Computed values

With r2SCAN+U, we obtain for VBO4 (No. 152) a G of 40 GPa and an elastic modulus of 88 GPa.

Calculations on yttrium orthoaluminate (No. 57) with r2SCANh yield a static k value of 25. Experimentally, YAlO3 (phase not stated) has a static permittivity of 16 (77 K, at 10 GHz).